Calculated properties

We ran transition-state theory on HSE06-D3(BJ)//r²SCAN+rVV10 with a CCSD(T) cluster correction on the etch step (*Si)3SiCl + H2O(g) → (*Si)3Si(OH) + HCl(g) (H2O replacing Cl) on Si(111) surface with each topmost Si atom bonded to one Cl atom (lateral cell size: 1.15 nm²) (remark: r2SCAN+rVV10 missed its lab check on barriers) and found that its log₁₀[r(1 Torr, 25 °C)/s⁻¹] for reaction from the gas phase (r per free site) is -18.6, its log₁₀[r(1 Torr, 250 °C)/s⁻¹] for reaction from the gas phase (r per free site) is -10.0 and its log₁₀[r(1 Torr, 600 °C)/s⁻¹] for reaction from the gas phase (r per free site) is -5.3.